Calculations on LaAgSb2 (P4/nmm) (+2.4% biaxial strain in the (100) plane, other dimensions held) with r2SCAN yield an energy difference ΔE with respect to the unstrained lattice of 13.36 meV/atom and an average in-plane normal stress (+ tensile, − compressive) of 3.165 GPa.
With EAM (force field), we obtain for W (Im-3m) (-0.75% biaxial strain in the (110) plane) an energy difference ΔE with respect to the unstrained lattice of 3.209 meV/atom and an average in-plane normal stress (+ tensile, − compressive) of -4.516 GPa.
Calculations on the cobalt nickel silicide CoNiSi4 (R-3m, No. 166) (under uniaxial strain of -1.5% in the [0001] direction) with GFN1-xTB (tight binding) yield an energy difference ΔE with respect to the unstrained lattice of 1.413 meV/atom and an axial stress under uniaxial loading (tensile positive) of -2.076 GPa.
Calculations on ordered Ba0.5Sr0.5TiO3 (Pm, No. 6) (biaxially strained by +1.6% in the (100) plane) with PET-OMAD-S (machine-learned potential) yield an energy difference ΔE with respect to the unstrained lattice of 3.391 meV/atom and an average in-plane normal stress (+ tensile, − compressive) of 2.890 GPa.